{"formula": "LuAlF6 (lutetium aluminum fluoride)", "sg": "Fm-3m, No. 225", "xc": "PBE0", "cell volume per atom [A^3/atom]": 15}